formula, symmetry, theory, result
HfSn2, Cmcm, r²SCAN, D_calc 10.13 g/cm^3; cohesive energy per atom 4.50 eV/atom; Fermi-level density of states 0.305 per eV per atom
monoclinic Ru₃Si, "P2₁/m, no. 11", r²SCAN, D_calc 10.57 g/cm^3; Fermi-level density of states 0.50 per eV per atom
orthorhombic GeSSe₂, "Pna2₁, no. 33", r²SCAN, D_calc 3.99 g/cm^3; E_hull (compound itself excluded from the hull) 29 meV per atom; cohesive energy per atom 3.21 eV/atom
trigonal CuFeO₅Y₂, "P31m, no. 157", r²SCAN+U, D_calc 5.06 g/cm^3; E_hull (compound itself excluded from the hull) 27 meV per atom
orthorhombic Al₂As₄W, "Pmn2₁, no. 31", r²SCAN+rVV10, D_calc 6.02 g/cm^3; cohesive energy per atom 4.33 eV/atom; Fermi-level density of states 0.015 per eV per atom
MnBe2Sb, P4/nmm, r²SCAN+rVV10, D_calc 5.58 g/cm^3; E_hull (compound itself excluded from the hull) 154 meV per atom; cohesive energy per atom 3.54 eV/atom; Fermi-level density of states 0.24 per eV per atom
monoclinic IrRuSe₄, "P2₁/m, no. 11", r²SCAN+rVV10, D_calc 8.82 g/cm^3; E_hull (compound itself excluded from the hull) 55 meV per atom; cohesive energy per atom 4.61 eV/atom; Fermi-level density of states 0.17 per eV per atom
rhombohedral ordered Ge₀.₇₅Si₀.₂₅, "R3̄m, no. 166", r²SCAN, D_calc 4.63 g/cm^3; E_hull (compound itself excluded from the hull) 7 meV per atom; cohesive energy per atom 4.07 eV/atom
monoclinic CaIn₂O₆Ti, "Pc, no. 7", r²SCAN, D_calc 5.68 g/cm^3; E_hull (compound itself excluded from the hull) 45 meV per atom; cohesive energy per atom 5.46 eV/atom
monoclinic InO₃Ti, "C2/m, no. 12", r²SCAN+U, D_calc 5.27 g/cm^3; E_hull (compound itself excluded from the hull) 5 meV per atom
Zn4MoN4, P1, r²SCAN, D_calc 6.03 g/cm^3; E_hull (compound itself excluded from the hull) 48 meV per atom; cohesive energy per atom 3.68 eV/atom; Fermi-level density of states 0.02 per eV per atom
cubic FeGeRuV, "F4̄3m, no. 216", r²SCAN, D_calc 9.06 g/cm^3; E_hull (compound itself excluded from the hull) 70 meV per atom; cohesive energy per atom 5.13 eV/atom; Fermi-level density of states 0.37 per eV per atom